First-principles data

[r²SCAN] Mg5TiIn2 in Amm2: Curie–Weiss temperature = -390 K
[r²SCAN] ZnRhCoY2 in Imm2, No. 44: Curie–Weiss temperature = -32 K
[r²SCAN] MnNbHf2 in P4/mmm, No. 123: Curie–Weiss temperature = 279 K
[r²SCAN] V2NiSe5 in Cmcm, No. 63: Curie–Weiss temperature = 49 K